First-principles data

We ran LAK on r²SCAN geometries on an In atom (bonded to 5 O at 2.02 to 2.31 Å) in amorphous oxide with a metal composition of In:Ga:Zn = 2:1:3 (defect-free, quenched sample 7) (remark: such values missed their lab check, which had only other elements; a learned potential made the glass) and found that its ¹¹⁵In quadrupolar coupling constant C_Q is -300 MHz. When an O atom (bonded to 3 In and 1 Ga; to 3 In and 1 Zn without the defect; 2.49 Å from the defect) at an O vacancy holding one H (charge +1; as H on metal; the missing O was bonded to 1 In, 1 Ga and 1 Zn; nearest metals In at 1.7 Å, Zn at 2.1 Å, Ga at 2.4 Å, In at 3.2 Å and In at 3.4 Å) in amorphous oxide with a metal composition of In:Ga:Zn = 2:3:1 is calculated with r²SCAN (remark: not checked against measurements; a learned potential made the glass; includes a lasting rearrangement of the glass; without the cell's charged background, about 0.2 eV higher per unit of positive charge; with the core hole its sign may differ), the initial-state O 1s core-level binding energy shift relative to the O average in the defect-free film is 0.75 eV and the initial-state O 1s core-level binding energy shift relative to the same atom in the defect-free structure is 0.26 eV. We ran PBEsol on HSE06 geometries on gold replacing gallium in beta-gallium oxide (charge +1, spin 1/2, on the Ga site with 6 O at a mean 2.00 Å, about C1 symmetry, nucleus: Ga with 6 O at 1.91 to 2.15 Å, 3.13 Å from the atom with the most spin) (remark: the isotropic part lacks core polarization) and found that its isotropic hyperfine parameter a(⁶⁹Ga) is -29.7 MHz and its b(⁶⁹Ga) (axial hf term, A∥ = a + 2b) is 1.07 MHz. When H3PO4-mediated Ge–O cleavage of Ge(OH)3-OSiH3 in water (cluster model for the oxide of SiGe) (4 further explicit waters, etchant at 1 mol/L, associative path) is calculated with B3LYP-D4/C-PCM (remark: this method missed its lab check), the Gibbs free energy at 25 °C of the upper point relative to the lower point (points taken from the ωB97M-V barrier) is 33.1 kJ mol⁻¹. We ran HSE06 on a complex of tantalum replacing hafnium and strontium replacing hafnium in HfZrO4 (HZO) (Pc) (polar orthorhombic phase, Hf and Zr in alternate (001) planes, charge 0, spin 1/2, about C1 symmetry, nucleus: O with 2 Hf at 2.03 to 2.14 Å and 1 Zr at 2.16 Å, 4.56 Å from the atom with the most spin) (remark: this charge is never the stable one) and found that its smallest-magnitude principal value of the ¹⁷O hyperfine tensor is -0.03 MHz, its principal component of A(¹⁷O) with the second-largest magnitude is 0.07 MHz, its oxygen-17 hyperfine interaction tensor eigenvalue farthest from zero is -8.89 MHz and its A_iso^core(¹⁷O) is 2.42 MHz. When V on Si's site with added H near the interface of nitrided SiO2 on the polar faces of 4H-SiC (3.1 Å into the 4H-SiC from interface 1, the Si face, (0001), of 4H-SiC against nitrided SiO2) is calculated with TASK (remark: one site in one model; not checked against measurements), the thermodynamic transition level ε(+2/+1) relative to the 4H-SiC valence band maximum is 0.61 eV, the thermodynamic transition level ε(+1/0) relative to the 4H-SiC valence band maximum is 1.10 eV, the thermodynamic transition level ε(0/-1) relative to the 4H-SiC valence band maximum is 1.87 eV and the thermodynamic transition level ε(-1/-2) relative to the 4H-SiC valence band maximum is 2.18 eV. We ran r²SCAN+rVV10 on a top Sr atom (originally bonded to 7 F) carrying 2 HCOO (the surface has 2 F fewer) on SrF2 (111) (1.29 nm² cell) and found that its q_Bader(Sr) is 1.71 e, its combined Bader charge of the ligands is -1.72 e, its outward relaxation of the Sr atom is 0.04 angstrom, its minimum bond length of the Sr atom to the surface is 2.43 angstrom and its CN of Sr to the surface (remaining bonds, excluding ligands) is 5. We ran harmonic transition-state theory on r²SCAN+rVV10//rev-vdW-DF2 on the reaction Ir(CH2CH)(C2H4)(acac)* → Ir(CH2CH)(acac)* + C2H4* on Ir(100) (acac: acetylacetonate) (remark: the same calculation in rev-vdW-DF2 missed its lab check on barriers; DFT didn't follow the whole path) and found that its log10(kf/s⁻¹) at 200 °C is 6.2, its log10(kf/s⁻¹) at 300 °C is 7.4, its log10(kf/s⁻¹) at 400 °C is 8.2 and its log10 of the backward rate constant in site⁻¹ s⁻¹ at 300 °C and unit coverages is 5.8. When Co(CH2CHCH2)(CO)3* → Co(CH2CHCH2)(CO)2* + CO* on the (100) face of CoSi, Co/Si-terminated, with 15.4 H nm⁻² preadsorbed (1.56 nm² cell) is calculated with RPBE//rev-vdW-DF2, the ETS − E(gas-phase reactant) is 1.21 eV. When the reaction Si2H6* → SiH3SiH2* + H* on Si-terminated MnP-type RhSi(011) (axes b < a < c) precovered with 4.4 PF3 per nm² (1.58 nm² cell) is calculated with rev-vdW-DF2 (remark: this method missed its lab check on clean surfaces' barriers; the clean surface was searched harder than the layer; it binds differently on the clean surface), the difference in gas-referenced transition-state energy between the covered and clean surfaces (covered − clean) is 0.64 eV. When an O atom (neighbours Zn at 2.05 Å (which has 4 O), Zn at 2.08 Å (4 O), In at 2.10 Å (5 O), In at 2.16 Å (4 O); 2.46 Å from the defect) at an O vacancy (charge +2; the missing O was bonded to 3 In and 1 Zn; nearest metals In at 2.5 Å, In at 2.6 Å, Zn at 2.7 Å, In at 2.9 Å and In at 3.4 Å) in amorphous oxide with a metal composition of In:Ga:Zn = 3:1:1 is calculated with LAK ΔSCF on r²SCAN geometries (remark: not checked against measurements; a learned potential made the glass; without the cell's charged background, about 0.2 eV higher per unit of positive charge), the EB(O 1s) − ⟨EB(O 1s, defect-free film)⟩ is 0.78 eV. We ran DD-r²SCAN on a complex of potassium in an interstitial position and carbon replacing oxygen in quartz (silica) (P3221) (in its lowest form at each charge) (remark: the supercell may bias an open shell's anisotropy; depends on the cell's size; not checked against measurements) and found that its lowest eigenvalue of the elastic dipole tensor in charge state +1, with the Fermi level at the VBM (positive for lattice expansion) is 4.6 eV, its elastic dipole tensor, middle principal component, q = +1, EF at VBM, positive if the defect expands the lattice is 8.7 eV and its largest principal value of the elastic dipole tensor in charge state +1 with the Fermi level at the VBM (positive for lattice expansion) is 14.7 eV.